{"formula": "hausmannite (trimanganese tetroxide)", "case": "under biaxial strain of +2% in the (100) plane", "xc": "SevenNet-0 (machine-learned potential)", "remark": "not the ground state", "E_strain [meV atom⁻¹]": 5.383, "average in-plane stress (tensile positive) [GPa]": 3.576}
{"formula": "umangite (Cu3Se2)", "case": "under biaxial strain of +0.75% in the (001) plane", "xc": "PET-OMat-S (machine-learned potential)", "E_strain [meV atom⁻¹]": 0.570, "average in-plane stress (tensile positive) [GPa]": 0.682}
{"formula": "Sn2CO2", "case": "2D slab, +6% in-plane biaxial strain", "xc": "r2SCAN meta-GGA", "E_strain [meV atom⁻¹]": 54.04, "average in-plane stress σ2D (+ tensile, − compressive) [N/m]": 5.329}
{"formula": "BaCuGaP2", "sg": "I-4m2", "case": "+1% uniaxial strain along [100]", "xc": "DFT (PBEsol)", "E_strain [meV atom⁻¹]": 0.671}
{"formula": "HfNiGe2", "sg": "Pmn21", "case": "+1.2% uniaxial strain along [001]", "xc": "SevenNet-0 (machine-learned potential)", "E_strain [meV atom⁻¹]": 0.575, "tension-positive uniaxial stress [GPa]": 0.930}
{"formula": "In2GaN3", "sg": "Cm", "case": "under uniaxial strain of -1.2% in the [001] direction", "xc": "PET-MAD-S 1.6+D3(BJ) (machine-learned potential)", "E_strain [meV atom⁻¹]": 1.053, "tension-positive uniaxial stress [GPa]": -2.001}
{"formula": "CdO", "sg": "Fm-3m", "case": "+0.8% uniaxial strain along [110]", "xc": "PET-OMat-S (machine-learned potential)", "E_strain [meV atom⁻¹]": 0.303, "tension-positive uniaxial stress [GPa]": 0.901}
{"formula": "ordered Sn0.25Si0.75", "sg": "P-4m2", "case": "[100]–[001] shear strain: +5.4%", "xc": "DFT (PBE)", "E_strain [meV atom⁻¹]": 12.20, "shearing stress [GPa]": 3.027}
{"formula": "NaNbSe2", "sg": "P63/mmc", "case": "under biaxial strain of +1.2% in the (0001) plane", "xc": "MACE-MPA-0 (machine-learned potential)", "E_strain [meV atom⁻¹]": 3.487, "average in-plane stress (tensile positive) [GPa]": 2.203}
{"formula": "arsenic(III) iodide", "sg": "R-3", "case": "under uniaxial strain of +1% in the [1-100] direction", "xc": "PET-MAD-S 1.6+D3(BJ) (machine-learned potential)", "E_strain [meV atom⁻¹]": 0.248, "tension-positive uniaxial stress [GPa]": 0.200}
{"formula": "cubic perovskite BZO", "case": "+1% uniaxial deformation along [111], cell otherwise fixed", "xc": "DFT (PBE)", "E_strain [meV atom⁻¹]": 1.077, "tension-positive uniaxial stress [GPa]": 2.566}
{"formula": "rock-salt NaCl", "sg": "Fm-3m", "case": "under uniaxial strain of -1% in the [001] direction", "xc": "revPBE", "E_strain [meV atom⁻¹]": 0.394, "tension-positive uniaxial stress [GPa]": -0.348}
{"formula": "NbVO5", "sg": "Cm", "case": "under biaxial strain of -1.5% in the (001) plane", "xc": "DFT (PBEsol)", "E_strain [meV atom⁻¹]": 6.015, "average in-plane stress (tensile positive) [GPa]": -4.854}
{"formula": "In2BrI", "sg": "Cm", "case": "+2% biaxial strain in the (001) plane", "xc": "PET-OMAD-S (machine-learned potential)", "E_strain [meV atom⁻¹]": 2.082, "average in-plane stress (tensile positive) [GPa]": 0.491}
{"formula": "Ta3NbWMo3", "sg": "Cmm2", "case": "under biaxial strain of +1% in the (001) plane", "xc": "PET-OMAD-S (machine-learned potential)", "E_strain [meV atom⁻¹]": 2.400, "average in-plane stress (tensile positive) [GPa]": 2.376}
{"formula": "FeCoPtNi", "sg": "Pmmm", "case": "under biaxial strain of +1.6% in the (001) plane", "xc": "EAM (force field)", "E_strain [meV atom⁻¹]": 1.952, "average in-plane stress (tensile positive) [GPa]": 1.526}
{"formula": "beta-NaFeO2-type magnesium silicon nitride", "case": "[001]–[010] shear strain: +2.4%", "xc": "MACE-MPA-0 (machine-learned potential)", "E_strain [meV atom⁻¹]": 2.258, "shearing stress [GPa]": 2.779}
{"formula": "Ba3ZrTi2O9", "sg": "Pmm2", "case": "under biaxial strain of +2.4% in the (001) plane", "xc": "DFT (PBE)", "E_strain [meV atom⁻¹]": 13.20, "average in-plane stress (tensile positive) [GPa]": 6.297}
{"formula": "CrNb2CN2", "sg": "Immm", "case": "+3.6% biaxial strain in the (001) plane, other dimensions held", "xc": "PET-OMat-S (machine-learned potential)", "E_strain [meV atom⁻¹]": 47.15, "average in-plane stress (tensile positive) [GPa]": 18.30}
{"formula": "HgZn3Se2Te2", "sg": "Pmm2", "case": "under uniaxial strain of +0.5% in the [100] direction", "xc": "Stillinger-Weber (force field)", "E_strain [meV atom⁻¹]": 0.132, "tension-positive uniaxial stress [GPa]": 0.315}
{"formula": "carbon", "case": "2D slab, uniaxially strained in-plane by +4%, normal to a shortest lattice vector", "xc": "AM05", "E_strain [meV atom⁻¹]": 42.06, "2D uniaxial stress σ (positive in tension) [N/m]": 12.67}
{"formula": "hexagonal-diamond Ge", "sg": "P63/mmc", "case": "-3% biaxial strain in the (0001) plane", "xc": "GFN1-xTB (tight binding)", "E_strain [meV atom⁻¹]": 21.60, "average in-plane stress (tensile positive) [GPa]": -4.923}
{"formula": "Mn3Fe3GaGe", "sg": "P4mm", "case": "+2.25% biaxial strain parallel to (001), zero out-of-plane strain", "xc": "MACE-MPA-0 (machine-learned potential)", "E_strain [meV atom⁻¹]": 8.230, "average in-plane stress (tensile positive) [GPa]": 4.580}
{"formula": "CdHgSe2", "sg": "P-4m2", "case": "-3% biaxial strain in the (001) plane", "xc": "PET-OMat-S (machine-learned potential)", "E_strain [meV atom⁻¹]": 6.852, "average in-plane stress (tensile positive) [GPa]": -1.245}
{"formula": "Mg5Cd2O7", "sg": "C2/m", "case": "-3% biaxial strain in the (001) plane, other dimensions held", "xc": "DFT (PBEsol)", "remark": "doubtful", "E_strain [meV atom⁻¹]": 23.35}
{"formula": "Ba3B6Ge2O16", "sg": "P-1", "case": "under biaxial strain of -1% in the (001) plane", "xc": "DFT (PBEsol)", "E_strain [meV atom⁻¹]": 1.350, "average in-plane stress (tensile positive) [GPa]": -1.744}
{"formula": "Ag6Cr2O8BrCl", "sg": "P4mm", "case": "-3% uniaxial deformation along [100], cell otherwise fixed", "xc": "PET-MAD-S 1.6+D3(BJ) (machine-learned potential)", "E_strain [meV atom⁻¹]": 4.476, "tension-positive uniaxial stress [GPa]": -3.153}
{"formula": "In3GaN3As", "sg": "P3m1", "case": "under biaxial strain of -1% in the (11-20) plane", "xc": "DFT (PBEsol)", "E_strain [meV atom⁻¹]": 1.552, "average in-plane stress (tensile positive) [GPa]": -1.706}
{"formula": "gallium(II) selenide", "case": "2D slab, uniaxial strain εxx = +1%, x ∥ shortest lattice vector", "xc": "r2SCAN meta-GGA", "E_strain [meV atom⁻¹]": 0.612, "2D uniaxial stress σ (positive in tension) [N/m]": 0.757}
{"formula": "Fe5CoNi4", "sg": "C2/m", "case": "[010]–[001] shear strain: +6.75%", "xc": "PET-OMat-S (machine-learned potential)", "E_strain [meV atom⁻¹]": 18.88, "shearing stress [GPa]": 8.024}
{"formula": "A7 elemental antimony", "case": "under biaxial strain of +2.25% in the (11-20) plane", "xc": "PET-MAD-S 1.6 (machine-learned potential)", "E_strain [meV atom⁻¹]": 6.105, "average in-plane stress (tensile positive) [GPa]": 1.361}
{"formula": "sodium octafluoroprotactinate", "sg": "I4/mmm", "case": "under uniaxial strain of +2.4% in the [001] direction", "xc": "DFT (PBEsol)", "E_strain [meV atom⁻¹]": 1.930, "tension-positive uniaxial stress [GPa]": 1.909}